When an H atom (neighbours Zn at 1.69 Å (which has 4 O), In at 1.94 Å (5 O); nearest O at 2.39 and 2.48 Å) at an O vacancy holding one H (charge 0; as H on metal; the missing O was bonded to 1 In, 1 Ga and 1 Zn; nearest metals Zn at 1.7 Å, In at 2.1 Å, Ga at 2.5 Å, Zn at 3.2 Å and Zn at 3.5 Å) in amorphous InGaZnO4 generated with a cooling rate of 270 K/ps is calculated with r2SCAN (remark: a learned potential made the glass; this form is never the stable one in HSE06), the s contribution to the local spin moment in the PAW sphere is 0.003 electrons.